interstitial O at the Σ3 (111)[1-10] symmetric tilt grain boundary in diamond-cubic Si, defect charge 0, 1 atom per 1.16 nm² of GB plane by DD-PBE0 (remark: not checked against measurements) => min E_seg vs. interstitial solute in bulk Si (E_seg < 0: segregation favored) -0.03 eV